## Ni2Al3 in P-3m1, No. 164, diffusion of interstitial phosphorus, stable site: P in place of Al, Al pushed out, fastest path inside the (001) plane, 1 bar partial pressure of P2, dilute, no compound forming
RPBE + harmonic transition-state theory on rescaled r2SCAN geometries and vibrations results
remark: not checked against measurements; one saddle of the network is mostly a move of host atoms, with an assumed prefactor
base-10 logarithm of the permeability in atoms per meter per second at 100 °C: 4.7
base-10 logarithm of the permeability in atoms per meter per second at 400 °C: 10.6
base-10 logarithm of the permeability in atoms per meter per second at 800 °C: 13.4

## 4H-silicon carbide, boron-on-carbon substitution neighboring a beryllium-on-silicon substitution, 4H polytype, charge 0, spin 1/2, on the hexagonal site of Si and the quasi-cubic site of C, about Cs symmetry, nucleus: Si with 3 C at 1.87 to 1.90 Å and 1 B at 1.96 Å, 1.96 Å from the atom with the most spin, mean of 2 alike
PBEsol on HSE06 geometries results
remark: this charge is never the stable one; probably depends on the cell's size; the isotropic part lacks core polarization
isotropic hyperfine constant a(²⁹Si): -4.64 MHz
axial component b of the ²⁹Si hyperfine tensor (A∥ = a + 2b): -5.28 MHz

## amorphous In-Ga-Zn oxide (In:Ga:Zn = 1:2:1), Ga atom (bonded to 4 O at 1.80 to 1.94 Å), defect-free, quenched sample 8
LAK on r2SCAN geometries results
remark: such values missed their lab check; a learned potential made the glass
nuclear quadrupole coupling constant C_Q of ⁷¹Ga: 17.0 MHz

## copper (Cu) in Fm-3m, No. 225, gold impurity atom on the (111) facet, unreconstructed stepped (332) slab, type-B close-packed step edge with a triangular microfacet, terraces 11.7 Å across, 7.6 Å of step per Au impurity, with Au on an outermost-layer Cu site at the centre of the terrace taken as zero
RPBE on rescaled PBEsol geometries results
remark: not checked against measurements
site energy for substitution of a step-edge Cu atom: -0.07 eV
relative energy of the solute on a first-layer Cu lattice site at the base of the step: 0.23 eV
E_site (solute adatom attached to the step, μ_Cu = E_bulk per atom): 0.14 eV
site energy as a terrace adatom (extra Cu atom referenced to the bulk): 0.54 eV

## pre-reaction complex of the gas-phase ligand exchange IrCl(CO)3 + Al(C2H5)3 → Ir(C2H5)(CO)3 + Al(C2H5)2Cl, spin singlet
ωB97X-D3(BJ) results
ΔS with respect to the free reactants at 298 K and 1 bar: -185.6 J/(mol K)
Hirshfeld charge of the first reactant fragment: 0.34 e

## amorphous indium gallium oxide with an atomic In:Ga ratio of 1:5, Ga atom (bonded to 5 O at 1.90 to 1.98 Å), melt-quench model no. 5, without defects
r2SCAN with semicore states results
remark: such values missed their lab check; a learned potential made the glass
nuclear quadrupole coupling constant C_Q of ⁷¹Ga: -12.6 MHz

## a-InGaZnO4 surface at a coverage of 6.9 OH/nm², band of the In-O stretch of OH bonded to Ga and In (mixed with the skeletal bend at OH bonded to Ga and In; skeletal bend at Mo bonded to Cl and four O; one mode per cell) at the reacting site before the step O-H* + O-MoO2Cl* → (O)2MoO2* + HCl (earlier: MoO2Cl2 binds at O-H and loses Cl as HCl), A_cell = 1.2 nm²
rev-vdW-DF2 results
remark: not checked against measurements; one small patch, and a learned potential made the glass; less sure, as it couples to atoms that were held
infrared intensity per cell for polarization perpendicular to the surface: 8.8 km/mol

## In-Ga-Zn oxide (amorphous, 1:1:2 metal atomic ratio), Zn atom (neighbours O at 1.84, 1.85 and 1.99 Å; nearest metal Ga at 2.96 Å; 2.58 Å from the defect) at an O vacancy (charge +2; the missing O was bonded to 2 Ga and 1 Zn; nearest metals Zn at 2.6 Å, Ga at 2.9 Å, Ga at 3.0 Å, Zn at 3.1 Å and Zn at 3.2 Å)
DFT (r2SCAN) results
remark: such values missed their lab check; a learned potential made the glass; includes a lasting rearrangement of the glass
C_Q(⁶⁷Zn): 50.6 MHz
EFG tensor asymmetry: 0.64

## In-Ga-Zn oxide (amorphous, 2:3:1 metal atomic ratio), nearest metal to an H on metal at interstitial H (charge -1)
LAK on r2SCAN geometries results
remark: such values missed their lab check, which had only other elements; a learned potential made the glass; some sites aren't minima in HSE06; some sites include a lasting rearrangement of the glass; most sites probably have a lower form
¹¹⁵In C_Q magnitude (mean of 11 In sites): 272 MHz
¹¹⁵In C_Q magnitude (min. of 11 In sites): 127 MHz
¹¹⁵In C_Q magnitude (max. of 11 In sites): 403 MHz
1σ spread in the magnitude of C_Q(¹¹⁵In) across 11 In sites: 84 MHz
mean magnitude of the nuclear quadrupole coupling constant C_Q of ¹¹⁵In over the 5 sites bonded to 4 O and 1 H: 284 MHz
mean magnitude of the nuclear quadrupole coupling constant C_Q of ¹¹⁵In over the 6 sites bonded to 5 O and 1 H: 261 MHz

## ZnTe (F-43m) with Sb on 6.25% of the Te sites (1.1×10²¹ cm⁻³), periodic array of neutral dopants, at the undoped r2SCAN+rVV10 lattice, no spin-orbit coupling
LAK on r2SCAN geometries results
remark: not checked against measurements
Fermi level position below the valence band maximum: 0.200 eV
conduction band minimum relative to the Fermi level: 2.200 eV

## clean (-111)-oriented monoclinic HfO2 surface, F atom (bonded to C; F-C 1.37 Å) of intact adsorbed hexafluorobutadiene, at a coverage of 0.76/nm²
r2SCAN ΔSCF on r2SCAN+rVV10 geometries results
remark: its lab check passed, but had no case like this; at best metastable, as a reacted form is lower
F 1s binding energy (referenced to the vacuum level of the adsorbate-free surface, calibrated to one measured line): 691.39 eV

## θ-TaN(0001)-Ta termination, clean, etch step NF3(g) → 2 F (each on 3 Ta) + NF (on 3 Ta) (NF3 breaking its N-F bond), A = 0.89 nm² per surface cell
r2SCAN+rVV10 results
remark: the surface is metastable, as it has a lower form
net Bader charge on the reacting N atom at the saddle point: 0.57 e
net Bader charge on the reacting F atom at the saddle point: -0.35 e

## wurtzite AlN in P63mc, Ca on Al's site next to interstitial H, net spin 0 μB at charge 0 and 1 μB at charge -1, in a metastable form at charge -1
hybrid DFT (HSE06) results
remark: one charge is never the lowest (negative U); such values missed their lab check
Franck–Condon energy E_FC in final charge state 0, from the ground-state geometry of initial charge state -1: 3.55 eV

## SnSSe on SnS2 with the Se plane at the interface (Se-Sn-S upward), midway between AbC AcB and AbC BaC stacking, stacking order: bottom → top, anions: uppercase, in-plane lattices: strained to match
rev-vdW-DF2 results
remark: not checked against measurements
dipole potential step (upper vacuum relative to lower vacuum): -250.2 mV

## ordered Hf0.5Zr0.5O2 in Pc, No. 7, aluminum-on-hafnium substitution neighboring a titanium-on-hafnium substitution, atomically ordered alloy, global-minimum geometry for each charge state q
hybrid DFT (HSE06) results
remark: the supercell may bias an open shell's anisotropy; not checked against measurements
ΔE^f (q = -2, E_F = E_v, hydrostatic, ΔV/V_0 = -1.5%): -18 meV
ΔE^f (q = -2, E_F = E_v, hydrostatic, ΔV/V_0 = +1.5%): 2 meV
formation energy at -2% (001) biaxial strain relative to the unstrained crystal, charge state -2, Fermi level at the valence band maximum: -108 meV
formation energy at +2% (001) biaxial strain relative to the unstrained crystal, charge state -2, Fermi level at the valence band maximum: -118 meV
change in defect formation energy at -1% strain under uniaxial stress along [100], charge state -2, Fermi level at the VBM: 2 meV
change in defect formation energy at +1% strain under uniaxial stress along [100], charge state -2, Fermi level at the VBM: -27 meV

## zircon-type ZrSiO4, lanthanum-on-zirconium substitution, charge 0, spin 1/2, about C1 symmetry, nucleus: O with 1 Si at 1.66 Å and 2 Zr at 2.21 to 2.30 Å, 2.27 Å from the atom with the most spin
PBEsol on HSE06 geometries results
remark: the defect's images may have set the spin's place
¹⁷O hyperfine coupling (A_xx + A_yy + A_zz)/3: -32.6 MHz
¹⁷O dipolar hyperfine coupling T (A∥ = a_iso + 2T): -48.2 MHz
atomic spin population (Voronoi partitioning): 0.304 electrons